DFT results

| Crystal | Case | Method | Remark | Result |
|---|---|---|---|---|
| the gas-phase dissociative ionization e⁻ + MnO3Cl → MnO2Cl + O⁺ + 2 e⁻ | - | PBE0-D3(BJ)//ωB97X-D3(BJ) | not checked against measurements; the double hybrid and the other functionals disagree; a ground state's spin is unsure | thermochemical onset at 0 K 16.46 eV |
| melt-quenched amorphous InGaZnO4 (quench rate 3 K/ps) | O atom (bonded to 2 In and 1 Ga; 3.91 Å from the defect) at an O vacancy (charge +2; the missing O was bonded to 2 In, 1 Ga and 1 Zn; nearest metals In at 2.4 Å, In at 2.5 Å, Zn at 2.5 Å, Ga at 2.9 Å and Ga at 3.4 Å) | LAK on r2SCAN geometries | such values missed their lab check; a learned potential made the glass | oxygen-17 quadrupolar coupling C_Q 5.21 MHz |